| compound | space group | theory | remark | N(E) within ~0.4 eV of EF [states/eV per atom] |
|---|---|---|---|---|
| Ag | - | rev-vdW-DF2 | doubtful | 0.267 |
| Si2CGe | R3m | GFN1-xTB (tight binding) | - | 0.135 |